Task: estimate the HISS result for orthorhombic Al5As3Sb2(010) surface (Imm2) (10.4 Å thick film).
Answer: calculated band gap 1.38 eV

Q: What does N12-SX give for triclinic Zn4AlIn3N4O4 (P1)?
A: The calculated band gap is 2.07 eV.

Q: What does AM05 give for the (110) surface of V5MoMn4 (P4/mmm) (8.1 Å film)?
A: The calculated band gap is 0.00 eV.

Task: estimate the HSE06 hybrid DFT result for the (101) surface of Ti2Ag (I4/mmm) (11.3 Å film).
Answer: calculated band gap 0.00 eV

Task: estimate the HSE06 hybrid DFT result for rhombohedral Sc4RuZnGa2 (R-3m).
Answer: calculated band gap 0.00 eV

Task: estimate the HISS result for a slab cut parallel to the (100) plane of Ti2Pt (ca. 8 Å thick, outermost platinum exchanged for copper).
Answer: calculated band gap 0.00 eV

Q: What does HISS give for orthorhombic InCdBr3 (Pnma)?
A: The calculated band gap is 2.75 eV.

Q: What does HISS+SOC give for hexagonal BaGe2 (P6/mmm)?
A: The calculated band gap is 0.00 eV.
When BaGe2 (orthorhombic, Pnma) is measured, the band gap is 1.0 eV.

Q: What does DFT-LDA give for a slab cut parallel to the (100) plane of MnAl3 (ca. 9 Å thick, outermost aluminum exchanged for indium) (remark: doubtful)?
A: The calculated band gap is 0.00 eV.

Task: estimate the HSEsol result for the (100) surface of KGdPdO3 (C2/m) (6.3 Å film).
Answer: calculated band gap 2.30 eV

Task: estimate the HSEsol result for monoclinic CsAlSe2(001) surface (C2/c) (11.1 Å thick film).
Answer: calculated band gap 3.44 eV

Q: What does HISS give for tetragonal Ca5Pd4Au (P4/mmm)?
A: The calculated band gap is 0.00 eV.

Q: What does r2SCAN meta-GGA give for rhombohedral Mg2Zn3S4Te(11-20) surface (R3m) (3.9 Å thick film)?
A: The calculated band gap is 3.06 eV.

Task: estimate the WC result for orthorhombic AgGa2AsSeS (C2221).
Answer: calculated band gap 0.00 eV

Q: What does r2SCAN meta-GGA give for cubic double perovskite Cs2KInCl6(110) surface (11.5 Å thick film)?
A: The calculated band gap is 4.00 eV.

Q: What does HSE06 hybrid DFT give for monoclinic HfVO4 (P2/c)?
A: The calculated band gap is 2.43 eV.

Task: estimate the DFT-LDA result for tetragonal Ta4IrCo (P4/mcc).
Answer: calculated band gap 0.00 eV

Q: What does HSE06 hybrid DFT give for hexagonal Ni5Cu(11-20) surface (P-6m2) (4.9 Å thick film)?
A: The calculated band gap is 0.00 eV.

Q: What does DFT (PBEsol) give for hexagonal TaAu5(10-10) surface (P-62m) (4.3 Å thick film)?
A: The calculated band gap is 0.00 eV.

Q: What does DFT (PBEsol) give for rhombohedral Sc3MnNi6Cu6 (R3)?
A: The calculated band gap is 0.00 eV.

Task: estimate the HSE06 hybrid DFT result for Z phase (NbCrN).
Answer: calculated band gap 0.00 eV

Task: estimate the HSE06 hybrid DFT result for beta-NaFeO2-type LiInS2(100) surface (10.3 Å thick film).
Answer: calculated band gap 2.81 eV
Experimentally, bulk LiInS2 (orthorhombic, Pna21) has a band gap of 3.57 eV (direct).

Task: estimate the HSE12 result for cubic Pd2AgSn(110) surface (Fm-3m) (6.8 Å thick film).
Answer: calculated band gap 0.00 eV

Q: What does HSE06 hybrid DFT give for trigonal CaAu2AgAl2 (P-3m1)?
A: The calculated band gap is 0.00 eV.